ZrH3 (P63/mmc) by r2SCAN meta-GGA → calculated band gap 0.00 eV
orthorhombic TmMgAg₂Zn₂ (#20) by r2SCAN meta-GGA → density 8.18 g/cm³, energy above competing phases 56 meV/atom, states at Fermi level 0.47 per eV per atom
tetragonal MgMnFe₂As₂ (#99), double counting: fixed, kelvin: 600 by PBEsol+DMFT at 600 K with a fixed double counting → magnetic ions' share of the states at the poorer edge of the gap by DMFT, taken as 0 if there is no gap or a wide band sets it 0.0 %
trigonal RbNa₅As₂ (#164) by r²SCAN+rVV10 → density 2.69 g/cm³, energy above competing phases 5 meV/atom, cohesive energy 2.10 eV/atom